Calculated properties

Crystal; Symmetry; Functional; V/N [A^3/atom]
hexagonal NNa₆P; P-6m2; PBEsol; 20
orthorhombic Ba₄CuCrO₆ (barium copper chromium oxide); Cmcm; PBE+U; 18
orthorhombic Nd-Co-In compound NdCo₃In₆; Pmmn; PBE; 20
tetragonal Ag₂ZnO₄ (silver zinc oxide); I4₁/a; MACE-MPA-0 (machine-learned potential); 12